First-principles data

According to HSE, BiFeO₃ [Pm, monoclinic] has a max. abs. magnetic moment per Fe atom (within atomic spheres) of 3.81 Bohr magnetons and a max. abs. magnetic moment per O atom (within atomic spheres) of 0.21 Bohr magnetons. In experiments on BiFeO3 (R3c), the ordered moment is 3.75 μB (for Fe). At the HSE level, SrDy₂CuO₅ [Pnma, orthorhombic] (remark: 4f moments left out) shows a max. abs. magnetic moment per Cu atom (within atomic spheres) of 0.71 Bohr magnetons. At the HSE level, Mg₂MnO₃ [Immm, orthorhombic] shows a max. abs. magnetic moment per Mn atom (within atomic spheres) of 4.19 Bohr magnetons. At the HSE level, Cs2HgMnCl6 [Fm-3m] shows a max. abs. magnetic moment per Mn atom (within atomic spheres) of 4.46 Bohr magnetons. At the HSE level, FeInF₆ [R-3, rhombohedral] shows a max. abs. magnetic moment per Fe atom (within atomic spheres) of 4.15 Bohr magnetons. At the HSE level, MnAsO₂ [P-1, triclinic] shows a max. abs. magnetic moment per Mn atom (within atomic spheres) of 3.41 Bohr magnetons. At the HSE level, Li₂VF₆ [P4₂/mnm, tetragonal] shows a max. abs. magnetic moment per V atom (within atomic spheres) of 0.78 Bohr magnetons. At the HSE level, K₄PaU₃O₁₂ [Im-3m, cubic] shows a max. abs. magnetic moment per U atom (within atomic spheres) of 0.90 Bohr magnetons.